DFT results

Ge3Te4 (C2/m)
functional: r2SCAN meta-GGA
bulk modulus K: 17 GPa

titanium tungsten oxide (Ti2WO6) (P-31m)
functional: r2SCAN+U
bulk modulus K: 235 GPa

MoOF3 (P21/c)
functional: r2SCAN meta-GGA
bulk modulus K: 19 GPa

Rb3FeO3 (C2/m)
functional: r2SCAN+U
bulk modulus K: 39 GPa

nickel beryllium silicide (Ni4Be3Si) (R-3m)
functional: r2SCAN meta-GGA
bulk modulus K: 205 GPa

intermetallic ZrNi2Be3 (P6/mmm)
functional: r2SCAN+rVV10
bulk modulus K: 165 GPa

LaCuIn (P-62m)
functional: r2SCAN+rVV10
bulk modulus K: 69 GPa

BiOS (Cmce)
functional: r2SCAN+rVV10
bulk modulus K: 99 GPa

T2-MgAl2C2
functional: r2SCAN meta-GGA
bulk modulus K: 143 GPa

intermetallic Cu6ZnAl3 (P21/m)
functional: r2SCAN meta-GGA
bulk modulus K: 141 GPa

BaNdAlO4 (I4mm)
functional: r2SCAN meta-GGA
bulk modulus K: 150 GPa

copper magnesium oxide (Cu5MgO8) (I-4m2)
functional: r2SCAN+U
bulk modulus K: 175 GPa

calcium molybdenum oxide (CaMo2O4) (Fd-3m)
functional: r2SCAN+U
bulk modulus K: 148 GPa

B19 MoIr (Pmma)
functional: r2SCAN meta-GGA
bulk modulus K: 332 GPa

scandium uranium oxide (Sc2UO6) (P321)
functional: r2SCAN meta-GGA
bulk modulus K: 155 GPa

G-phase Sc6Ni16Ge7
functional: r2SCAN+rVV10
bulk modulus K: 167 GPa

lanthanum copper silicide (LaCu3Si2) (C2/m)
functional: r2SCAN meta-GGA
bulk modulus K: 113 GPa

intermetallic La2Cu2Ga (Immm)
functional: r2SCAN meta-GGA
bulk modulus K: 64 GPa

WO3 (P21/c)
functional: r2SCAN meta-GGA
bulk modulus K: 47 GPa

indium tin oxide (In3SnO6) (R-3)
functional: r2SCAN meta-GGA
bulk modulus K: 152 GPa

InGa2S4 (Fd-3m)
functional: r2SCAN meta-GGA
bulk modulus K: 72 GPa

strontium zinc silicide (SrZnSi) (P63/mmc)
functional: r2SCAN meta-GGA
bulk modulus K: 55 GPa

titanium copper silicide (Ti2CuSi2) (C2/m)
functional: r2SCAN meta-GGA
bulk modulus K: 158 GPa

La2W2O9 (P21/c)
functional: r2SCAN+U
bulk modulus K: 119 GPa

scandium copper germanide (Sc3Cu4Ge4) (Immm)
functional: DFT (PBEsol)
bulk modulus K: 121 GPa

Na2Pt(OH)6 (P-3)
functional: r2SCAN+rVV10
bulk modulus K: 39 GPa

Ni2GeO4 (Pnma)
functional: r2SCAN+U
bulk modulus K: 151 GPa
experimental value: Ni2GeO4 (Fd-3m): bulk modulus 203 GPa

copper oxide (Cu2O3) (R-3c)
functional: r2SCAN+U
bulk modulus K: 204 GPa

Sr2Cu2CoO2Se2 (I4/mmm)
functional: r2SCAN+rVV10
bulk modulus K: 87 GPa

intermetallic ScSn2 (Cmcm)
functional: r2SCAN meta-GGA
bulk modulus K: 69 GPa

orthorhombic perovskite SmScO3
functional: r2SCAN meta-GGA
bulk modulus K: 177 GPa

potassium neodymium niobium oxide (KNd2NbO6) (P21/c)
functional: r2SCAN meta-GGA
bulk modulus K: 53 GPa